manganese indium aluminum sulfide (MnInAlS4) (Imma); r2SCAN; mean atomic volume 20.3 Å³/atom
Sr2Au3In2 intermetallic (Cmcm); r2SCAN; mean atomic volume 25.8 Å³/atom
Sr3CaIr intermetallic (C2/c); r2SCAN+rVV10; mean atomic volume 41.4 Å³/atom
NdNi2B2C (I4/mmm); r2SCAN; mean atomic volume 11.3 Å³/atom
SrRh2Al8 (Pbam); r2SCAN; mean atomic volume 17.6 Å³/atom
titanium copper carbide (Ti8CuC4) (C2/m); r2SCAN; mean atomic volume 13.2 Å³/atom
La5Cu2Al intermetallic (I4/mcm); r2SCAN; mean atomic volume 28.6 Å³/atom
cesium thallium lead bromide (Cs3Tl3PbBr8) (R-3m); r2SCAN+rVV10; mean atomic volume 43.0 Å³/atom